Simulation summary

PBEsol on rescaled r2SCAN geometries run on Ag [Fm-3m], O trapped at a vacancy, O next to 4 Ag (remark: not checked against measurements) finished: Eb of interstitial O to the vacancy (no ZPE, Eb > 0 for attraction) = 0.66 eV, energy released when the vacancy captures an interstitial O atom (positive if exothermic, with r²SCAN zero-point correction) = 0.68 eV
LDA run on polar orthorhombic (Pca21) Hf0.5Zr0.5O2 with Y on 3.12% of the cation sites and Ta on 3.12% of the cation sites, stress-free, one quasi-random Hf15Zr15YTaO64 cell (remark: not checked against measurements) finished: average high-frequency dielectric constant ε∞ = 5.33
PBE0-D3(BJ)//ωB97X-D3(BJ) run on gaseous MoMeCl2⁺, triplet, cation of: dichloro(methyl)molybdenum (remark: the singlet is spin-contaminated, so the true gap is probably about twice this) finished: S–T gap E_singlet − E_triplet (without ZPVE) = 0.34 eV
r2SCAN-D4//PBE0-D3(BJ) run on gas-phase reaction ZnCl(acac) → Zn(acac) + Cl, acac: acetylacetonato finished: bond dissociation enthalpy, ΔH_298 = 444.9 kJ/mol
ωB97X-D3(BJ) run on gas-phase reaction C6H5NH2 + SiCl(OSiH3)3 → HCl + Si(OSiH3)3(NHC6H5), second reactant: a molecular model of a chloride; surface modeled: silica finished: H-Cl distance (new bond, first product) = 1.28 Å, Mayer bond order (MBO) of the newly formed H–Cl bond in the first product = 0.99, Si-N bond length in the second product (bond formed by the reaction) = 1.71 Å, Si-N Mayer BO (bond formed, product 2) = 1.18, reaction-site Si charge in product 2 (Hirshfeld partitioning) = 0.59 e
harmonic transition-state theory on r2SCAN+rVV10//rev-vdW-DF2 run on step Nb(CH₃)₃Cl₂* + Si* → Nb(CH₃)₃Cl* + SiCl* on NbSi₂(101̄2) with Si termination (remark: the same calculation in rev-vdW-DF2 missed its lab check on barriers; the saddle has no imaginary mode on a rigid slab) finished: log10 of the forward rate coefficient in s⁻¹ per surface site at 200 °C, for unit coverages of the reactants = 7.5, log10 of the forward rate coefficient in s⁻¹ per surface site at 300 °C, for unit coverages of the reactants = 8.4, log10 of the forward rate coefficient in s⁻¹ per surface site at 400 °C, for unit coverages of the reactants = 9.0, log10(k_rev/s⁻¹) at 300 °C, per site at unit coverages = 0.4
optB86b-vdW on r2SCAN geometries run on MoSi2 [I4/mmm], Ni on Mo's site (remark: not checked against measurements; may not be converged with the cell's size) finished: solution energy of Ni relative to bulk Ni and bulk Mo = 2.07 eV
HSE06-D3(BJ)//r2SCAN+rVV10 with a CCSD(T) cluster correction run on Si(100)-(2×1), with one F on each dimer atom, etch step (*Si)2(*SiF)Si• + COF2(g) → (*Si)2(*SiF)SiF + COF(g) (the dangling bond taking F from COF2), 1.18 nm² cell (remark: not checked against measurements) finished: adsorption energy before reaction (negative if bound) = -0.35 eV, energy of the separated products relative to the separated reactants = -0.47 eV, reaction energy to the adsorbed products, referenced to the separated reactants, excluding desorption = -0.77 eV, energy to desorb the gaseous product = 0.30 eV
PBEsol on HSE06 geometries run on β-Si3N4 [P63/m], Ge on N's site, charge 0, spin 1/2, on the N site with 3 Si at a mean 1.73 Å, about C3h symmetry, nucleus: N with 3 Si at 1.76 Å, 2.84 Å from the atom with the most spin, mean of 2 alike (remark: this charge is never the stable one) finished: isotropic hyperfine parameter A_iso of ¹⁴N = 20.5 MHz, dipolar hyperfine coupling T of ¹⁴N (A∥ = A_iso + 2T) = 4.65 MHz, ¹⁴N quadrupole coupling constant e²qQ/h = -2.07 MHz, Voronoi spin population of the atom = 0.102 electrons
r2SCAN-D4//ωB97X-D3(BJ) run on the product complex of the gas-phase protolysis WH2Cp2 + N2H4 → WH2(NH2NH)Cp + CpH, singlet (remark: not checked against measurements) finished: enthalpy at 298 K with respect to the infinitely separated reactants = 42.6 kJ/mol
optB88-vdW//rev-vdW-DF2 run on the reaction Al(CH3)2ClI* → Al(CH3)2I* + Cl* on Al-terminated Al3Ta(110) (remark: this method puts whole depositions too far uphill) finished: ΔE_rxn (species adsorbed separately) = -0.06 eV
r2SCAN on r2SCAN+rVV10 geometries run on uncovered (111) face of copper, adsorbed product of the step MoCl3* → MoCl2* + Cl* (earlier: MoCl5 dissociates at its bond to Cl, then the fragment gives Cl to the face), coverage 1.14 per nm² (remark: the product may have lower forms) finished: WF after adsorption = 5.06 eV
PBEsol ΔSCF on r2SCAN+rVV10 geometries run on NiSi(010) (clean surface, Pnma indexing, b = shortest axis), surface Ni atom (bonded to 4 Si, and to Br of the adsorbate; 0.2 Å above the adsorbate-free surface's top heavy atom) beside intact adsorbed SiBr4, coverage 0.89 per nm² (remark: its lab check passed, but had no case like this; the thin slab distorts; the surface is metastable, as it has a lower form; at best metastable, as a reacted form is lower) finished: binding energy offset of the nickel 2p3/2 photoemission peak from the substrate's own peak = -0.79 eV
r2SCAN+rVV10 run on pseudomorphic Hf on bare TiN(100) finished: equi-biaxial in-plane strain referenced to volume-matched fcc (100) (positive = tensile) = -5.2 %
rev-vdW-DF2//PBE0-D3(BJ) run on gas-phase reaction Al(C2H5)2(hfac) → Al(CF2C(O)CHC(CF3)O)(C2H5) + CH3CH2F, hfac: hexafluoroacetylacetonate (remark: not checked against measurements) finished: ΔrH(298 K) = 97.3 kJ/mol
LAK on r2SCAN geometries run on amorphous In-Ga oxide (In:Ga = 1:1), O atom (bonded to 2 In and 1 Ga; 2.54 Å from the defect) at interstitial H (charge +1; as a hydroxyl; nearest metals In at 2.6 Å, In at 2.7 Å, Ga at 2.8 Å, In at 2.8 Å and Ga at 2.9 Å) (remark: such values missed their lab check; a learned potential made the glass) finished: electric quadrupole coupling constant C_Q of the O-17 nucleus = 3.59 MHz
PBEsol run on wurtzite Al0.67Sc0.33N with B on 16.7% of the cation sites, (0001) film at -2% biaxial strain, one quasi-random Al24Sc16B8N48 cell, uniform polarization reversal through the layered hexagonal structure (remark: the same calculation in r2SCAN+rVV10 missed its lab check; real films switch at far lower fields) finished: intrinsic coercive field from the maximum slope of the switching path, forward = 30.5 MV/cm, intrinsic coercive field from the maximum slope of the switching path, backward = 23.0 MV/cm
B3LYP-D4/C-PCM run on HF-facilitated water attack on cluster-modeled SiO₂ (SiF₃-OSi(OH)₃) with Si-O bond rupture in an aqueous medium, 3 further explicit waters, etchant at 1 mol/L, associative path (remark: this method missed its lab check) finished: free-energy increase ΔG at 25 °C between the two states identified by ωB97M-V as setting the barrier = 51.9 kJ/mol
r2SCAN+rVV10//rev-vdW-DF2 run on bond scission of adsorbed CFO that gives CF* and O* on cobalt (0001) (remark: not checked against measurements) finished: ΔE_rxn (species adsorbed separately) = -0.31 eV
r2SCAN+rVV10 run on α-PbO₂ phase of TiO₂ with 1 Er substituting for Ti and 1 F for O per 8-formula-unit cell, lowest arrangement found, stress-free (remark: this method missed its lab check; these methods wrongly put other TiO2 phases below rutile; the α-PbO2-type cell's phonons weren't tested) finished: ΔE_tot w.r.t. the rutile-type phase = -41.9 meV per formula unit
r2SCAN run on aluminium [Fm3̄m], Bᵢ defect, most stable site, B next to 6 Al, B taken from B2H6 with release of H2 (remark: this method missed its lab check on heats of solution) finished: solution energy without ZPE correction = 1.66 eV, solution energy E_sol including zero-point energy = 1.32 eV
r2SCAN+rVV10 run on α-cristobalite SiO2(101) with 4.9 single silanols per nm², C atom (in C4H12NSi; bonded to 2 H, N and C; one of 2 alike) of the adsorbed product of the step O-H* + SiH2(NEt2)2 → O-SiH2(NEt2)* + HNEt2, coverage 0.61 per nm² (remark: the product may have lower forms) finished: min. C-H bond distance = 1.09 Å, longest C–H bond length = 1.10 Å, C–N bond length = 1.49 Å, r(C-C) = 1.52 Å, height h above the top non-H atom of the adsorbate-free slab = 1.8 Å
scalar-relativistic r2SCAN run on two-atom system of uncharged He and W in free space, lowest electronic state found, spin-unrestricted finished: twice the total spin projection (2S_z) at 3 Å = 6
r2SCAN+rVV10 run on clean (0001) facet of Ru, full inhibitor layer of CF3COOH (bound by CF3COOH → C2O2F3* + ½ H2), 1.57 nm² cell, 6.3 molecules per nm² finished: work function Φ = 6.09 eV